Simulation summary

Compound  System  Method  Remark  C_Q (e²qQ/h) of ¹⁷O [MHz]
a-InGaZnO4 obtained at a quenching rate of 270 K ps⁻¹  O atom (bonded to 1 In, 1 Ga and 2 Zn; 3.78 Å from the defect) at an O vacancy (charge 0; the missing O was bonded to 1 In and 2 Ga; nearest metals Ga at 1.7 Å, In at 2.0 Å, Ga at 2.1 Å, Ga at 3.0 Å and Zn at 3.3 Å)  HSE06 on r²SCAN geometries  such values missed their lab check; a learned potential made the glass  3.25